r²SCAN+rVV10 predicts that the (100) surface of RbCuTe2 (P21/c) has an ionization energy of 2.84 eV.
r2SCAN predicts that ordered Ge₀.₅Si₀.₅O₂ (I4̄) has an atomic volume of 15.3 Å³/atom.